AsSiTe2Ti2 (space group P-4m2, #115) | BEEF-vdW | heat of formation: -0.59 eV/atom